hexagonal Be₄AlC₂HS (P6₃mc)
functional: r²SCAN
net magnetic moment μ: 0.0 μB per atom